[ωB97M-V without VV10//ωB97X-D3(BJ)] gaseous CrO2Me2, name: dimethyldioxochromium (remark: not checked against measurements): mean static electronic polarisability = 10.2 Å^3
[ωB97M-V without VV10//ωB97X-D3(BJ)] gaseous SnFCl2, name: dichlorofluorotin (remark: not checked against measurements): mean static electronic polarisability = 10.2 Å^3
[ωB97M-V without VV10//ωB97X-D3(BJ)] gaseous BiF3, name: bismuth trifluoride (remark: not checked against measurements): mean static electronic polarisability = 5.77 Å^3
[ωB97M-V without VV10//ωB97X-D3(BJ)] gaseous ZrF4(thf), name: tetrafluoro(tetrahydrofuran)zirconium (remark: not checked against measurements): mean static electronic polarisability = 12.8 Å^3
[ωB97M-V without VV10//ωB97X-D3(BJ)] gaseous CoBr3, name: cobalt tribromide (remark: not checked against measurements): mean static electronic polarisability = 16.3 Å^3
[ωB97M-V without VV10//ωB97X-D3(BJ)] gaseous TaHF4, name: tetrafluorohydridotantalum (remark: not checked against measurements): mean static electronic polarisability = 6.16 Å^3
[ωB97M-V without VV10//ωB97X-D3(BJ)] gaseous SiH3(hfac), name: (hexafluoroacetylacetonato)silane (remark: not checked against measurements): mean static electronic polarisability = 14.9 Å^3
[ωB97M-V without VV10//ωB97X-D3(BJ)] gaseous TiF, name: titanium monofluoride (remark: not checked against measurements): mean static electronic polarisability = 13.3 Å^3
[ωB97M-V without VV10//ωB97X-D3(BJ)] gaseous WCl5(SMe2), name: pentachloro(dimethyl sulfide)tungsten (remark: not checked against measurements): mean static electronic polarisability = 25.0 Å^3
[ωB97M-V without VV10//ωB97X-D3(BJ)] gaseous FeF(CO), name: carbonylfluoroiron (remark: not checked against measurements): mean static electronic polarisability = 7.25 Å^3
[ωB97M-V without VV10//ωB97X-D3(BJ)] gaseous Pt(CO)2(NCMe), name: (acetonitrile)dicarbonylplatinum (remark: not checked against measurements): mean static electronic polarisability = 15.1 Å^3
[ωB97M-V without VV10//ωB97X-D3(BJ)] gaseous TiCpH, name: (cyclopentadienyl)hydridotitanium (remark: not checked against measurements): mean static electronic polarisability = 14.3 Å^3
[ωB97M-V without VV10//ωB97X-D3(BJ)] gaseous V(SH)4, name: tetrakis(sulfanyl)vanadium (remark: not checked against measurements): mean static electronic polarisability = 19.5 Å^3
[ωB97M-V without VV10//ωB97X-D3(BJ)] gaseous Mo(NtBu)2(OH)2, name: bis(tert-butylimido)dihydroxomolybdenum (remark: not checked against measurements): mean static electronic polarisability = 25.5 Å^3
[ωB97M-V without VV10//ωB97X-D3(BJ)] gaseous SiF4(py), name: tetrafluoro(pyridine)silicon (remark: not checked against measurements): mean static electronic polarisability = 12.8 Å^3
[ωB97M-V without VV10//ωB97X-D3(BJ)] gaseous Mo(O)HCl, name: chlorohydridooxomolybdenum (remark: not checked against measurements): mean static electronic polarisability = 8.65 Å^3